r2SCAN run on alpha-Al2O3 [R-3c] finished: calculated electronic band gap = 7.14 eV; vs lab value: band gap = 8.7 eV (hR10, ceramic, >99% purity)
r2SCAN+U+rVV10 run on Cu9Si12CO32F6 [P-1, #2] finished: volume per atom = 12.4 Å³/atom
r2SCAN run on Y2TiO5 [C2/m, #12] finished: volume per atom = 13.0 Å³/atom
r2SCAN+rVV10 run on CoPtGa2Te6 [Pm, #6] finished: magnetization M = 0.00 μB per atom
r2SCAN run on Hf3TiN [C2/m], (001) surface finished: γ_surf = 1.90 J m⁻²
r2SCAN+U run on ZnNi2ZrO5 [C2] finished: density ρ = 5.95 g/cm^3
r2SCAN run on ZnPt3O4 [Cmmm, #65] finished: volume per atom = 12.6 Å³/atom
HSE06 run on Y2NiSiO6 [P21, #4] finished: ΔEf = -3.04 eV/atom
r2SCAN run on Y2Fe3RhGe4 [Ibam] finished: ΔEf = -0.55 eV/atom
r2SCAN run on Zr2Nb2C3 [C2/m, #12], (001) face finished: γ_surf = 2.32 J m⁻²
r2SCAN run on Mg3GeO5 [P21/m] finished: calculated electronic band gap = 3.98 eV
r2SCAN run on NaAgFe2S4 [P21, #4] finished: volume per atom = 21.1 Å³/atom
HSE06 run on ZnMnSn2N4 [I-4, #82] finished: calculated electronic band gap = 0.75 eV
r2SCAN run on Sm5Ni3C [P21/m, #11] finished: density ρ = 7.85 g/cm^3, density of states at the Fermi energy = 0.793 per eV per atom
r2SCAN run on InAlSn [Pmma, #51] finished: density ρ = 6.16 g/cm^3, E_coh = 3.02 eV/atom, density of states at the Fermi energy = 0.43 per eV per atom
r2SCAN run on TiIrZn [P-3m1, #164] finished: volume per atom = 14.5 Å³/atom